Computed values

orthorhombic La<sub>5</sub>PdGa<sub>2</sub> (Pbam) by DFT-r2SCAN -> ΔH<sub>f</sub> -0.54 eV/atom